DFT results

Formula, Symmetry, System, Functional, Result
YScAu2Ge2, P3m1, -, SCAN, "near-Fermi-level density of states (DOS, window half-width ≈ 0.2 eV) 0.335 states/eV per atom"
SnHf2Sb3, P-4m2, -, WC, "near-Fermi-level density of states (DOS, window half-width ≈ 0.2 eV) 0.366 states/eV per atom"
MgCaBa, I4mm, on the lattice of BaCaZn, GGA-PBEsol, "near-Fermi-level density of states (DOS, window half-width ≈ 0.2 eV) 1.092 states/eV per atom; average vF 3.217 10⁵ m/s; direction-averaged Drude plasma frequency 3.389 eV; basal-plane Drude plasma energy ħω_p 3.595 eV; intraband plasma frequency ωp (E ∥ c) 2.937 eV; mean ρ0 × λ over crystal directions 16.49 10⁻¹⁶ Ω m²"
Nb2W, I4/mmm, -, GGA-PBEsol, "near-Fermi-level density of states (DOS, window half-width ≈ 0.2 eV) 0.942 states/eV per atom; average vF 5.456 10⁵ m/s"